Calculated properties

r²SCAN's bands fitted to HSE06's (with spin-orbit coupling) predicts that Cd₄Se₃Te (P4̄3m) has a HSE06+SOC band gap of the bands used of 1.21 eV.